Pd2PtSn2 (100) surface (Cmc21), 4.3 Å thick by hybrid DFT (HSE06) -> density of states N(E) averaged over approximately EF ± 0.2 eV 0.435 states/eV per atom
La3NTe3 (C2/m), P substituting for Te (next to 5 La and 1 Te), 16.7% P by revM11 -> calculated width of the largest electronic gap close to EF 5.341 eV, calculated energy of the lowest unoccupied state relative to the highest occupied state 5.341 eV, total spin magnetic moment of the cell 1 μ_B, largest atomic spin magnetic moment 0.239 μ_B
CdHgZn3Te5 (R3m), (11-20) surface, 4.4 Å film by hybrid DFT (HSE06) -> E_surf 0.16 J m-2
In5N2As2Sb (Cm), neutral N vacancy (site 1 of 2), 30-atom cell by DFT (r2SCAN) -> density of states N(E) averaged over approximately EF ± 0.4 eV 0.220 states/eV per atom